{"formula": "a free-standing (001) film of 6 cation layers cut from tetragonal (P42/nmc) Hf0.5Zr0.5O2", "case": "indexed on a 3.6 × 3.6 × 5.2 Å cell, Hf and Zr in alternate planes, with 1 × (O replaced by NH) on each face per 26 Å² cell", "xc": "one-shot HSE06 on r2SCAN+rVV10 orbitals and geometries", "remark": "not checked against measurements; sensitive to the arrangement of H; the k-mesh can miss a band edge", "ionisation energy (mean of both faces) [eV]": 6.36, "electron affinity (mean of both faces) [eV]": 2.15, "theoretical band gap (counting any surface states) [eV]": 4.21}
{"formula": "polar o-phase (Pca21) ZrO₂ (011) film with 8 layers of metal ions and vacuum on both sides", "case": "polarization along c, fluorine substituted for oxygen 2:1 on both surfaces, 2 O replaced per surface per 38 Å² cell", "xc": "one-shot HSE06 on r2SCAN+rVV10 orbitals and geometries", "remark": "not checked against measurements; it may have no barrier to the lower form; only metastable; the k-mesh can miss a band edge", "ionisation energy (polarization's positive face) [eV]": 9.09, "ionisation energy (polarization's negative face) [eV]": 10.55, "electron affinity (polarization's positive face) [eV]": 4.39, "electron affinity (polarization's negative face) [eV]": 5.85, "theoretical band gap (counting any surface states) [eV]": 4.70}
{"formula": "a free-standing (110) film of 2 cation layers cut from rutile (P42/mnm) GeO2", "case": "bare", "xc": "one-shot HSE06 on r2SCAN+rVV10 orbitals and geometries", "remark": "this method missed its lab check; the k-mesh can miss a band edge", "ionisation energy (from the bulk band edge, mean of both faces) [eV]": 9.14}
{"formula": "free-standing α-Ga₂O₃(0001) slab (corundum, R-3c) with 6 cation layers", "case": "Miller indices referred to a 5.0 × 5.0 × 13.4 Å cell, 1 H₂O adsorbed per 22 Å² surface cell on each side", "xc": "one-shot HSE06 on r2SCAN+rVV10 orbitals and geometries", "remark": "not checked against measurements; sensitive to the arrangement of H; the k-mesh can miss a band edge", "ionisation energy (mean of both faces) [eV]": 8.68, "electron affinity (mean of both faces) [eV]": 3.88, "theoretical band gap (counting any surface states) [eV]": 4.80}
{"formula": "freestanding HfO₂ membrane with (101) faces and 6 cation layers, derived from the tetragonal P42/nmc polymorph", "case": "Miller indices referred to a 3.6 × 3.6 × 5.2 Å cell, 2 H₂O adsorbed per 45 Å² surface cell on each side", "xc": "one-shot HSE06 on r2SCAN+rVV10 orbitals and geometries", "remark": "this method missed its lab check; sensitive to the arrangement of H; the k-mesh can miss a band edge", "ionisation energy (from the bulk band edge, face with the higher vacuum level) [eV]": 8.21, "ionisation energy (from the bulk band edge, face with the lower vacuum level) [eV]": 8.13}
{"formula": "a free-standing (100) film of 12 cation layers cut from rock salt (Fm-3m) AlN", "case": "bare", "xc": "r2SCAN+rVV10", "remark": "not checked against measurements; the k-mesh can miss a band edge", "ionisation energy (mean of both faces) [eV]": 4.89, "electron affinity (mean of both faces) [eV]": 1.11, "theoretical band gap (counting any surface states) [eV]": 3.77}
{"formula": "a free-standing (001) film of 6 cation layers cut from α-PbO2-type (Pbcn) SnO2", "case": "indexed on a 4.7 × 5.7 × 5.2 Å cell, bare", "xc": "one-shot HSE06 on r2SCAN+rVV10 orbitals and geometries", "remark": "this method missed its lab check; the k-mesh can miss a band edge", "ionisation energy (from the bulk band edge, mean of both faces) [eV]": 9.25}
{"formula": "isolated slab of 6 cation layers cleaved from bulk brookite TiO₂ parallel to (100)", "case": "Miller indices referred to a 9.2 × 5.4 × 5.1 Å cell, 1 HF adsorbed per 28 Å² surface cell on each side", "xc": "r2SCAN+rVV10", "remark": "the same calculation in HSE06 missed its lab check; sensitive to the arrangement of H; the k-mesh can miss a band edge", "ionisation energy (from the bulk band edge, mean of both faces) [eV]": 8.18}